Q: What does HSE06 ΔSCF on r2SCAN geometries give for a Zn atom (neighbours O at 1.92, 1.97, 1.97 and 2.14 Å; nearest metal Zn at 2.98 Å) in a-InGaZnO (In:Ga:Zn = 3:2:1) (pristine, quenched model 3) (remark: not checked against measurements; a learned potential made the glass)?
A: The core-level Zn 2p binding-energy shift (relative to its element's mean in the defect-free film) is -0.10 eV.

Task: estimate the PBEsol ΔSCF on HSE06 geometries result for a Zn atom (bonded to 4 O at 1.94 to 2.22 Å and 1 Cl at 2.43 Å; bonded to the added Cl; 0.2 Å into the amorphous InGaZnO4 from the interface) at an O vacancy with added Cl (charge +1; 2.5 Å into the amorphous InGaZnO4 from the interface) in a stack of SiO2 on InGaZnO4 (both amorphous) (remark: atoms' shifts narrowly missed their lab check; one small model of the interface; includes a wider rearrangement of the stack).
Answer: core-level Zn 2p binding-energy shift (relative to the same atom without the defect) 0.62 eV, initial-state part of the Zn 2p shift (relative to the same atom without the defect) 0.66 eV and final-state (screening) part of the Zn 2p shift (relative to the same atom without the defect) -0.04 eV

Q: What does HSE06 ΔSCF give for a Zn atom (bonded to 4 O at 1.90 to 2.12 Å; 4.5 Å from the defect's centre; 3.6 Å into the amorphous In3GaZn2O8 from the interface) at an O vacancy (charge 0; 1.1 Å into the amorphous In3GaZn2O8 from the interface) in a stack of amorphous Al2O3 on amorphous In3GaZn2O8 (remark: atoms' shifts narrowly missed their lab check; one small model of the interface; includes a wider rearrangement of the stack; atoms move off their sites)?
A: The core-level Zn 2p binding-energy shift (relative to the mean line inside the amorphous In3GaZn2O8 without the defect) is 0.14 eV.

Task: estimate the LAK ΔSCF on r2SCAN geometries result for a Zn atom (with a share of the trapped electrons; neighbours O at 1.94 and 1.98 Å; nearest metal Zn at 2.58 Å; 2.56 Å from the defect) at an O vacancy holding one H (charge -1; as H on metal; the missing O was bonded to 1 Ga and 3 Zn; nearest metals Ga at 1.8 Å, Zn at 2.6 Å, Zn at 2.6 Å, Zn at 2.7 Å and Ga at 2.8 Å) in amorphous gallium zinc oxide with an atomic Ga:Zn ratio of 1:1 (remark: not checked against measurements; a learned potential made the glass; metals trap two of the electrons; includes a lasting rearrangement of the glass; without the cell's charged background, about 0.2 eV higher per unit of positive charge).
Answer: core-level Zn 2p binding-energy shift (relative to its element's mean in the defect-free film) 0.59 eV

Q: What does HSE06 ΔSCF on r2SCAN geometries give for a Zn atom (neighbours O at 1.93, 2.00 and 2.11 Å; H at 1.59 Å; nearest metal Zn at 2.68 Å; 1.59 Å from the defect) at interstitial H (charge -1; as H on metal; nearest metals Zn at 1.6 Å, Zn at 1.9 Å, In at 2.2 Å, Zn at 3.0 Å and In at 3.4 Å) in amorphous indium zinc oxide with an atomic In:Zn ratio of 1:2 (remark: not checked against measurements; a learned potential made the glass; usually not the lowest form at this charge; without the cell's charged background, about 0.2 eV higher per unit of positive charge)?
A: The core-level Zn 2p binding-energy shift (relative to its element's mean in the defect-free film) is 0.41 eV.

Q: What does HSE06 ΔSCF on r2SCAN geometries give for a Zn atom (with a share of the trapped electrons; neighbours O at 1.96, 1.99 and 2.08 Å; nearest metal Zn at 2.48 Å; 1.87 Å from the defect) at an O vacancy (charge 0; the missing O was bonded to 4 Zn; nearest metals Zn at 1.5 Å, Zn at 1.5 Å, Zn at 1.9 Å, Zn at 2.4 Å and Zn at 3.4 Å) in amorphous gallium zinc oxide with an atomic Ga:Zn ratio of 1:5 (remark: not checked against measurements; a learned potential made the glass)?
A: The core-level Zn 2p binding-energy shift (relative to its element's mean in the defect-free film) is 0.34 eV.

Q: What does LAK ΔSCF on r2SCAN geometries give for a Zn atom (with a share of the trapped electrons; neighbours O at 2.01, 2.01 and 2.23 Å; nearest metal Ga at 2.49 Å; 1.6 Å from the defect) at an O vacancy (charge 0; the missing O was bonded to 2 Ga and 1 Zn; nearest metals Zn at 1.6 Å, Ga at 1.7 Å, Ga at 2.4 Å, Ga at 3.1 Å and Ga at 3.2 Å) in amorphous gallium zinc oxide with an atomic Ga:Zn ratio of 2:1 (remark: not checked against measurements; a learned potential made the glass)?
A: The core-level Zn 2p binding-energy shift (relative to its element's mean in the defect-free film) is 0.34 eV.

Q: What does HSE06 ΔSCF on r2SCAN geometries give for the nearest metal to an H on metal at interstitial H (charge -1) in amorphous gallium zinc oxide with an atomic Ga:Zn ratio of 1:2 (remark: not checked against measurements; a learned potential made the glass; without the cell's charged background, about 0.2 eV higher per unit of positive charge; some sites include a lasting rearrangement of the glass; most sites probably have a lower form)?
A: The core-level Zn 2p binding-energy shift (relative to its element's mean in the defect-free film, mean over the 19 sites where it's bonded to 3 O and 1 H) is -0.01 eV and the core-level Zn 2p binding-energy shift (relative to its element's mean in the defect-free film, mean over the 3 sites where it's bonded to 4 O and 1 H) is -0.23 eV.

Q: What does r2SCAN ΔSCF on HSE06 geometries give for a Zn atom (bonded to 4 O at 2.00 to 2.05 Å; bonded to the added O; 5.9 Å into the amorphous InGa3Zn2O8 from the interface) at interstitial O (charge -2; 6.5 Å into the amorphous InGa3Zn2O8 from the interface) in a stack of amorphous Al2O3 on amorphous InGa3Zn2O8 (remark: atoms' shifts narrowly missed their lab check; one small model of the interface; includes a wider rearrangement of the stack; atoms move off their sites)?
A: The core-level Zn 2p binding-energy shift (relative to the same atom without the defect) is -0.36 eV.

Task: estimate the r2SCAN ΔSCF result for a Zn atom (neighbours O at 1.93, 1.94 and 2.02 Å; H at 1.71 Å; nearest metal Zn at 2.73 Å; 1.71 Å from the defect) at an O vacancy holding one H (charge +1; as H on metal; the missing O was bonded to 4 Zn; nearest metals Zn at 1.9 Å, Zn at 2.0 Å, Zn at 2.1 Å, Zn at 2.1 Å and Zn at 3.5 Å) in amorphous indium zinc oxide with an atomic In:Zn ratio of 1:5 (remark: not checked against measurements; a learned potential made the glass; without the cell's charged background, about 0.2 eV higher per unit of positive charge).
Answer: core-level Zn 2p binding-energy shift (relative to its element's mean in the defect-free film) 0.21 eV

Task: estimate the HSE06 ΔSCF on r2SCAN geometries result for a Zn atom (neighbours O at 1.99, 2.01 and 2.04 Å; H at 1.63 Å; nearest metal Zn at 3.16 Å; 1.63 Å from the defect) at interstitial H (charge -1; as H on metal; nearest metals Zn at 1.6 Å, In at 2.3 Å, In at 2.6 Å, Zn at 3.7 Å and Ga at 3.7 Å) in a-InGaZnO (In:Ga:Zn = 3:1:1) (remark: not checked against measurements; a learned potential made the glass; usually not the lowest form at this charge; includes a lasting rearrangement of the glass; without the cell's charged background, about 0.2 eV higher per unit of positive charge).
Answer: core-level Zn 2p binding-energy shift (relative to its element's mean in the defect-free film) -0.01 eV

Task: estimate the r2SCAN ΔSCF result for a Zn atom (with a share of the trapped electrons; neighbours O at 1.95, 1.96 and 2.05 Å; nearest metal Ga at 2.65 Å; 1.91 Å from the defect) at an O vacancy holding one H (charge -1; as H on metal; the missing O was bonded to 1 In, 1 Ga and 2 Zn; nearest metals Ga at 1.5 Å, Zn at 1.9 Å, In at 2.0 Å, Zn at 2.7 Å and Zn at 2.8 Å) in amorphous In-Ga-Zn oxide (In:Ga:Zn = 5:1:6) (remark: not checked against measurements; a learned potential made the glass; it may ionize in a larger cell; metals trap two of the electrons, and in HSE06 such forms are almost never as stable as charge +1; without the cell's charged background, about 0.2 eV higher per unit of positive charge).
Answer: core-level Zn 2p binding-energy shift (relative to its element's mean in the defect-free film) 0.29 eV

Q: What does LAK ΔSCF on r2SCAN geometries give for a Zn atom (neighbours O at 1.89, 1.89, 1.91 and 2.47 Å; nearest metal Zn at 3.02 Å) in amorphous In-Zn oxide (In:Zn = 2:1) (defect-free, quenched sample 3) (remark: not checked against measurements; a learned potential made the glass)?
A: The core-level Zn 2p binding-energy shift (relative to its element's mean in the defect-free film) is 0.53 eV.

Task: estimate the r2SCAN ΔSCF result for a Zn atom (neighbours O at 1.92, 1.94 and 2.07 Å; H at 1.62 Å; nearest metal Zn at 2.73 Å; 1.62 Å from the defect) at an O vacancy holding one H (charge -1; as H on metal; the missing O was bonded to 1 In, 1 Ga and 2 Zn; nearest metals In at 2.0 Å, Zn at 2.0 Å, Zn at 2.1 Å, Ga at 2.2 Å and Zn at 3.4 Å) in a-InGaZnO (In:Ga:Zn = 1:1:2) (remark: not checked against measurements; a learned potential made the glass; metals trap two of the electrons, and in HSE06 such forms are almost never as stable as charge +1; without the cell's charged background, about 0.2 eV higher per unit of positive charge).
Answer: core-level Zn 2p binding-energy shift (relative to its element's mean in the defect-free film) 0.23 eV

Q: What does HSE06 ΔSCF on r2SCAN geometries give for a Zn atom (neighbours O at 1.93, 1.98, 2.00 and 2.40 Å; H at 1.69 Å; nearest metal Ga at 2.92 Å; 1.69 Å from the defect) at interstitial H (charge -1; as H on metal; nearest metals Zn at 1.7 Å, In at 1.8 Å, Ga at 2.8 Å, In at 3.3 Å and In at 3.4 Å) in amorphous In-Ga-Zn oxide (In:Ga:Zn = 4:1:1) (remark: not checked against measurements; a learned potential made the glass; usually not the lowest form at this charge; without the cell's charged background, about 0.2 eV higher per unit of positive charge)?
A: The core-level Zn 2p binding-energy shift (relative to its element's mean in the defect-free film) is 0.35 eV.

Task: estimate the r2SCAN ΔSCF result for a Zn atom (with a share of the trapped electrons; neighbours O at 1.92, 1.92 and 2.33 Å; nearest metal Zn at 2.45 Å; 4.58 Å from the defect) at interstitial H (charge -1; as a hydroxyl; nearest metals Zn at 2.4 Å, Ga at 2.4 Å, Zn at 2.5 Å, Zn at 2.6 Å and Ga at 2.6 Å) in amorphous In-Ga-Zn oxide (In:Ga:Zn = 1:3:6) (remark: not checked against measurements; a learned potential made the glass; metals trap two of the electrons, and in HSE06 such forms are almost never as stable as charge +1; includes a lasting rearrangement of the glass; without the cell's charged background, about 0.2 eV higher per unit of positive charge).
Answer: core-level Zn 2p binding-energy shift (relative to its element's mean in the defect-free film) -0.05 eV